2H-MoS₂ (space group P63/mmc) with Fe replacing 4.17% of the Mo atoms (7.7×10²⁰ cm⁻³), layered bulk, q = 0 dopants in a periodic supercell, cell fixed at the host r2SCAN+rVV10 lattice, dopant site mm2, spin-orbit coupling not included by LAK on r²SCAN+rVV10 geometries (remark: not checked against measurements; another form is close in energy, and other methods may prefer it) => minority-channel Fe d-level centroid in the conduction band, E − E_VBM 1.67 eV, minimum energy of the minority-spin Fe d band within the conduction band, measured from the valence-band edge 1.55 eV, top of the minority-spin-channel Fe d band inside the conduction band, referenced to the VBM 1.81 eV, filling of the minority-spin CB level with Fe d character 0.0 %, minority-spin Fe d conduction-band level weight on Fe 53 %